First-principles data

Si(100)-(2×1), with one H on each dimer atom, reaction Si-H* + AlCl3 → Si-AlCl2* + HCl (ligand exchange on a hydrogen-ended surface), 1.18 nm² cell by RPBE//r²SCAN+rVV10 (remark: not checked against measurements) -> E_ads before reaction (negative = bound) 0.06 eV, reaction energy with both reactants and products at infinite separation 1.13 eV, energy of the adsorbed products relative to the separated reactants, before desorption 1.08 eV, desorption energy E_des (gaseous product) 0.04 eV